{"formula": "strained Si(001)-2x1:H (−1.5% in-plane, negative for compression)", "case": "neutral S atom on Si's site, A = 2.29 nm² per surface cell", "xc": "HSE06-D3(BJ)//r²SCAN+rVV10", "remark": "r2SCAN+rVV10 missed its lab check; includes a rearrangement of the surface", "E(top layer) − E(layer 9) [eV]": -0.88, "segregation energy from the ninth to the third atomic layer (under a dimer row), negative if favourable [eV]": -0.65}
{"formula": "clean strained-Si (001) surface (2×1, −1.5% in-plane strain)", "case": "neutral Al atom on Si's site, A = 2.29 nm² per surface cell", "xc": "HSE06-D3(BJ)//r²SCAN+rVV10", "remark": "r2SCAN+rVV10 missed its lab check; its electronic state is in doubt; may include the trapping of the dopant's carrier", "E(top layer) − E(layer 9) [eV]": -1.43, "E_seg(9→3), inter-row site, negative = favourable [eV]": -0.61, "ΔE_seg (L9 → L4, trough site between dimer rows), <0 favourable [eV]": -0.25, "segregation energy from layer 9 to layer 6, negative if favorable [eV]": -0.06}
{"formula": "clean strained-Si (001) surface (2×1, +1.5% in-plane strain)", "case": "neutral Pb atom on Si's site, A = 2.44 nm² per surface cell", "xc": "rev-vdW-DF2//r²SCAN+rVV10", "remark": "r2SCAN+rVV10 missed its lab check", "E(top layer) − E(layer 9) [eV]": -1.73, "segregation energy from layer 9 to layer 2, negative if favorable [eV]": -0.54, "E_seg(9→3), inter-row site, negative = favourable [eV]": -0.44, "ΔE_seg (L9 → L4, trough site between dimer rows), <0 favourable [eV]": -0.32, "ΔE_seg (L9 → L4, sub-dimer-row site), <0 favourable [eV]": 0.07, "segregation energy from layer 9 to layer 6, negative if favorable [eV]": -0.03}